α-quartz silicon dioxide (#154), technetium incorporated on the silicon sublattice (Tc_{Si}), charge 0, spin 1/2, about C2 symmetry, nucleus: Tc with 4 O at 1.85 to 1.86 Å, part of the defect and with the most spin / r²SCAN on HSE06 geometries (remark: not checked against measurements; the ground state is unsure) / CQ(⁹⁹Tc): -7.67 MHz